DFT results

* clean Ru(0001) surface versus an a-InGaZnO4 surface with 6.9 OH groups per nm², initial uptake of bis(ethylcyclopentadienyl)ruthenium after the inhibitor (dimethylamino)trimethylsilane (100 Pa; a full layer wherever it stays), P_prec = 10 Pa: transition-state theory on r2SCAN+rVV10 (no better than guessing on published processes) (remark: this method missed its lab check on sticking probabilities; first steps on ideal surfaces, not a film's selectivity; one patch of a glass that a learned potential made; the slab has a lower form; this approach missed its lab check on selectivity; uptake on InGaZnO4 may be too low; uptake on Ru(0001) is rough) log10 of the uptake rate ratio of Ru(0001) to InGaZnO4 at 150 °C 53.9, log10 of the uptake rate ratio of Ru(0001) to InGaZnO4 at 250 °C 43.5, log10 of the uptake rate ratio of Ru(0001) to InGaZnO4 at 350 °C 36.4